Calculated properties

Formula & Space group & Method & Theoretical min. direct gap [eV] \\
\hline
orthorhombic CdP$_{2}$Sr$_{2}$ & Cmc2$_{1}$ & hybrid DFT (HSE06) & 1.66 \\